Q: What does DFT-HSE06 give for the vacancy–B complex (V(Si)–B(Ge)) in zincblende SiGe (an ordered alloy, charge -1, spin 1, about C3v symmetry, nucleus: Ge with 3 Si at 2.42 Å, with the most spin, mean of 3 alike) (remark: the ground state is unsure; the isotropic part lacks core polarization)?
A: The ⁷³Ge isotropic HF parameter a is -112 MHz and the anisotropic ⁷³Ge hyperfine coupling constant b (A∥ = a + 2b) is -7.04 MHz.

Q: What does DD-PBE0 on HSE06 geometries give for substitutional N (N(Ge)) in diamond-cubic Ge (at the measured lattice, charge 0, spin 1/2, about C3v symmetry, nucleus: Ge with 4 Ge at 2.45 to 2.48 Å, 4.21 Å from the atom with the most spin, mean of 3 alike) (remark: probably depends on the cell's size; sensitive to the k-mesh; rough, as it's sensitive to the k-mesh; the isotropic part lacks core polarization)?
A: The ⁷³Ge isotropic HF parameter a is -1.35 MHz and the anisotropic ⁷³Ge hyperfine coupling constant b (A∥ = a + 2b) is -0.43 MHz.